We ran r2SCAN shifted to the HSE06 gap on Cu1 F8 Mg2 Na1 (Cmmm, No. 65) and found that its zero-frequency electronic refractive index is 1.53, its ε_inf is 2.33, its optical constant n at 589 nm is 1.56, its static electronic birefringence is 0.002, its Δn at 589 nm is 0.008 and its Abbe number (νd) is 17.